Ir2MgO6 (P42/mnm) by r²SCAN => unscreened plasma frequency 1.04 eV, Fermi velocity vF (rms) 1.47 ×10⁵ m/s, λ × ρ0 77.0 ×10⁻¹⁶ Ω m², ħω_p,min 0.75 eV, maximum plasma energy ħω_p 1.16 eV, resistivity–mean free path product along the best axis 69.8 ×10⁻¹⁶ Ω m²
Al2CCuTa3 (Fd-3m) by r²SCAN => unscreened plasma frequency 2.14 eV, Fermi velocity vF (rms) 2.55 ×10⁵ m/s, λ × ρ0 31.1 ×10⁻¹⁶ Ω m²